DFT results

GGA-PBEsol run on supported Fe5 cluster on low-cristobalite SiO₂(101) covered with OSiMe3 at 2.4 groups/nm² and OH at 2.4 groups/nm², lowest form found, unreacted with the surface (remark: the same calculation in r2SCAN+rVV10 missed its lab check; may include a change of the surface itself; an atom lies within the surface; includes the cost of raising sunken adatoms to the surface; rests on an intact structure that is metastable against reacting with the surface) finished: binding energy per atom against isolated adatoms (positive if bound) = 2.45 eV, energy to detach one atom as an isolated adatom = 2.78 eV
r2SCAN+rVV10 run on one Mg atom on free-standing monolayer 1H-MoTe2 with two Te vacancies, one in each face and as close as they can be, where it lands, in a periodic sheet of 61 atoms finished: highest filled level relative to the vacuum (on the atom's side) = -4.58 eV, lowest empty level relative to the vacuum (on the atom's side) = -3.96 eV